Simulation summary

According to ωB97M-V without VV10//ωB97X-D3(BJ), gaseous AsH2(CF3) (name: (trifluoromethyl)arsine) has a total dipole moment of 2.07 D.
At the r2SCAN meta-GGA level, Ar at an interstitial site (Ar_i) in tetragonal GeSi3 in P-4m2 (alloy with ordered site occupancies) (remark: may be far off, from a poor partition) shows a Bader charge on Ar for defect charge state q = 0 of -0.22 e.
At the r2SCAN meta-GGA level, a free-standing (111) nanofilm (thickness 1.12 nm) of cubic cobalt disilicide (CoSi2) in Fm-3m ([10-1] transport at 300 K, 11-atomic-layer slab with two Si-terminated surfaces, each cleaved 1.53 Å above the underlying Si layer, from projections onto atom-centered spheres) shows a layer-resolved ballistic conductance fraction (layer 1 from the top, Si plane) of 5.5 %, a layer-resolved ballistic conductance fraction (layer 2 from the top, Si plane) of 3.9 %, a layer-resolved ballistic conductance fraction (layer 3 from the top, Co plane) of 24.7 %, a layer-resolved ballistic conductance fraction (layer 4 from the top, Si plane) of 3.1 %, a layer-resolved ballistic conductance fraction (layer 5 from the top, Si plane) of 2.7 % and a layer-resolved ballistic conductance fraction (layer 6 from the top, Co plane) of 20.3 %.
According to r2SCAN+rVV10, an adsorbed copper cluster of 3 atoms on clean InP(110) (most stable configuration found, no reaction with the surface) (remark: this method missed its lab check; an atom lies within the surface; may include a change of the surface itself; includes the cost of raising sunken adatoms to the surface; rests on an intact structure that is metastable against reacting with the surface; the flat form isn't level) has a cluster binding energy per atom vs. separated adatoms on the surface (positive = bound) of 0.41 eV and an E_detach (one atom to an isolated adatom) of 0.34 eV.
According to HISS, nitrogen substituting for oxygen in amorphous indium zinc oxide with In:Zn = 5:1 (O site with d(O–Zn) = 1.90 Å and d(O–In) = 2.09, 2.22 Å in the defect-free cell) (remark: a learned potential made the glass; not checked against measurements, and a related check on crystals missed; a single hole may be bound too weakly; one site in one model) has a U_eff of 0.64 eV.
According to r2SCAN+rVV10, a surface Ir atom (bonded to O and 9 Ir, and to I of the adsorbate; 1.2 Å below the adsorbate-free surface's top heavy atom; one of 2 alike) beside reacted SiH2I2 (split into HISi (on Ir and O), OH (with O from the slab, with no bond to the surface) and I (on Ir)) on Ir(111), with a quarter layer of O in fcc hollows (2×2) (coverage 0.98 per nm²) (remark: other products may be lower) has an Ir-O bond distance of 2.07 angstrom, a smallest bond length d(Ir–Ir) of 2.65 angstrom, a largest bond length d(Ir–Ir) of 2.86 angstrom and a bond length between surface Ir and adsorbate I of 2.78 angstrom.
According to scalar-relativistic ωB97M-V, the isolated neutral Rb–Hf diatomic system (lowest-energy state found, with respect to the isolated atoms) (remark: not checked against measurements) has a V(r = 0.35 Å) of 9065.7 eV, a V(r = 0.4 Å) of 6196.4 eV, a V(r = 0.45 Å) of 4371.7 eV, a V(r = 0.5 Å) of 3136.4 eV, a V(r = 0.6 Å) of 1641.7 eV and a V(r = 0.7 Å) of 923.3 eV.
According to r2SCAN+rVV10, the reaction N-H* + SiMe3(NMe2) → N-SiMe3* + HNMe2 (SiMe3(NMe2) = (dimethylamino)trimethylsilane) on monoclinic HfO2(001) after amination to coverages of 3.8 nm⁻² bridging NH2 and 3.8 nm⁻² bridging OH (slab cell with a surface area of 1.06 nm²) (remark: the slab has a lower form) has a d_TS(H–N) of the bond formed in the reaction of 1.04 angstrom, a d_TS(Si–N) of the bond formed in the reaction of 2.52 angstrom, a d_TS(N–H) of the bond cleaved in the reaction of 1.86 angstrom, a d_TS(Si–N) of the bond cleaved in the reaction of 1.89 angstrom, a lower limit on the imaginary-mode wavenumber at the TS of 132 cm⁻¹ and a ZPE correction to E_TS (reference: separated reactants) of 0.08 eV.
At the r2SCAN+rVV10 level, a top Ga atom (originally bonded to 3 O) carrying 3 acac (the surface has 3 H on its O atoms) on bare β-Ga2O3(010) (1.37 nm² cell) (remark: crowded by its periodic images; the surface is metastable, as it has a lower form) shows an atomic charge of Ga from Bader analysis of 2.07 e, a summed ligand Bader charge of -2.08 e, a displacement of the Ga atom toward the vacuum of 1.71 angstrom, a length of the shortest bond between Ga and a surface atom of 1.91 angstrom and a N_b(Ga–surface), remaining of 2.
According to rev-vdW-DF2, CH2CHCCH2_ads on rhodium (211) has a closest C(ads)–Rh(surf) contact of 2.08 angstrom, a maximum C-H bond length within the adsorbate of 1.11 angstrom and a r_max(C–C), adsorbate-internal bonds of 1.48 angstrom.
At the r2SCAN meta-GGA level, Pca2₁ ZrO2 with 9.38% Ba on cation sites, compensated by vacancies on 4.69% of O sites (fully relaxed, single Zr29Ba3O61 SQS) (remark: not checked against measurements; the polar phase is strongly distorted) shows an average high-frequency dielectric constant ε_∞ of 4.87.
According to HSE06 hybrid DFT, tetragonal ZrIn2 in I4_1/amd (r2SCAN-optimized geometry) has a ρλ along the a axis at constant λ of 22.1 ×10⁻¹⁶ Ω m², a ρλ along the c axis at constant λ of 34.1 ×10⁻¹⁶ Ω m² and a ρ·λ (constant-MFP model, with ρ taken as 3/Tr σ) of 25.0 ×10⁻¹⁶ Ω m².